1. LaYO3 [P3m1, No. 156]: DFT-r2SCAN formation energy -3.79 eV/atom